Task: estimate the DFT (r2SCAN) result for PbAl12O19 [P63/mmc].
Answer: mass per unit volume 4.68 g/cm3
As measured, PbAl12O19 (P63/mmc) has a density of 4590 kg/m³.

Task: estimate the DFT (r2SCAN) result for TiCoNiGa [F-43m].
Answer: incompressibility 179 GPa